{"compound": "InSbSe2Te", "space_group": "No. 160", "method": "HSEsol", "computed band gap [eV]": 0.5}
{"compound": "Li2PtPdZn4", "space_group": "R-3m", "system": "-3% uniaxial strain along [11-20]", "method": "PBE", "computed band gap [eV]": 0.0}